First-principles data

According to HSE06, BeO (beryllia) (space group Pm$\bar{3}$n) has a cell length a of 4.634 Å.
According to HSE12s, the W$_2$IrPt (110) surface (space group P4/mmm) (3.9 Å film) (remark: doubtful: it includes the strain energy of another functional's geometry) has a surface formation energy of 3.13 J/m^2.
According to HSE06, ordered In$_{0.7}$Ga$_{0.1}$Al$_{0.2}$P$_{0.6}$As$_{0.4}$ (space group C2) has an excess enthalpy over a mechanical mixture of I$\bar{4}$m2 In$_4$AlP$_3$As$_2$ and I$\bar{4}$m2 Ga$_4$AlP$_3$As$_2$ of 5.207 meV per atom.
According to LMBJ, S$_{3}$Sb$_{2}$Si$_{2}$Te$_{3}$ (space group P1) has a hole conductivity effective mass (directional harmonic mean) of 0.677 mₑ.
At the PBEsol level, a substitutional Zn impurity at the Pt site (site 2 of 3) in CoPt$_5$Ni$_4$ (space group P4/mmm) (20% Zn) shows a density of states N(E) averaged over approximately E$_F$ ± 0.4 eV of 1.288 states/eV per atom, a spin polarization around the Fermi energy of -27.47 %, a total magnetization of the cell of 4.504 μ_B and a largest local spin magnetic moment μ$_{spin}$ of 1.911 μ_B.
At the PBEsol level, a substitutional As impurity at the Mn site in Heusler MnCo$_2$Si (space group Fm$\bar{3}$m) (1 in 8) shows an energy of substitution of 1.20 eV.
According to PBEsol, a neutral Ti vacancy (4-fold site) in Ti$_6$GeSi$_2$ (space group P31m) (54-atom cell) has a density of states N(E) averaged over approximately E$_F$ ± 0.4 eV of 0.780 states/eV per atom.
At the r2SCAN+rVV10+SOC level, a substitutional Si impurity at the P site in Sn$_3$PO$_4$F$_3$ (space group R3) (1 in 4) shows an energy of substitution of 0.64 eV.